DFT results

crystal & case & theory & remark & density of states at the Fermi level in cation plane 7 [per eV per cation] & density of states at the Fermi level in cation plane 8 [per eV per cation] \\
\hline
shorted FeCAP made of (001)-oriented Pca21 Hf$_{0.5}$Zr$_{0.5}$O$_2$ and W(110) electrodes & 8 cation planes thick, ordered alloy, bcc W strained to fit the film, abrupt single-domain model, polarization counted from cubic fluorite, with V in place of all the outermost cations and 1/2 O added for each outermost cation at its top interface, polarized away from the top interface, planes counted from the interface that the polarization points away from & r2SCAN+rVV10 & not checked against measurements & 0.0084 & 0.21 \\
ferroelectric Pca2_1 Hf$_{0.5}$Zr$_{0.5}$O$_2$(001) film sandwiched between Ti-terminated TiN(111) electrodes under short-circuit conditions & 8 cation planes thick, ordered alloy, rock-salt TiN strained to fit the film, abrupt single-domain model, polarization counted from cubic fluorite, with Zr in place of all the outermost cations at its top interface, polarized away from the top interface, planes counted from the interface that the polarization points away from & r2SCAN+rVV10 & not checked against measurements; the film became distorted at an interface & 0.062 & 0.33 \\